Simulation summary

PBEsol run on Ba₂O₆SnTi (space group #38), +1.6% strain applied along the [100] axis finished: lowest optical-branch frequency at the BZ center (negative for an imaginary mode) = 93.90 cm^-1, average electronic part of the relative permittivity = 5.170, mean long-wavelength refractive index = 2.274
PBEsol run on HfZrO4 (space group Pmmn) (remark: doubtful) finished: hole eff. mass (directional harmonic avg.) = 1.680 m_e
PBEsol run on BiLaO₆Ti₂ (space group #155), pressure: 7.5 GPa (remark: doubtful) finished: density of states within about 0.2 eV of the Fermi energy = 0.371 states/eV per atom
PBE+D3(BJ) run on PtS₂Se₂Ta (space group #164), biaxial ε∥ = -0.5%, (0001) plane finished: volume = 19.6 Å³/atom
PBEsol run on SnGeC6 (space group P-42m), at 6 GPa finished: volume = 9.1 Å³/atom
PBEsol run on rock-salt cadmium oxide (remark: doubtful) finished: density of states within about 0.2 eV of the Fermi energy = 0.051 states/eV per atom
PBEsol run on calcium telluride (space group #225), using the SrTe cell parameters finished: mean distance to the closest neighbouring atom = 3.308 angstrom, mean bond length between the Ca site and its 6 nearest neighbours = 3.308 angstrom
MACE-MPA-0+D3(BJ) (machine-learned potential) run on 1T-HfSe2 (space group P-3m1) finished: volume = 23.9 Å³/atom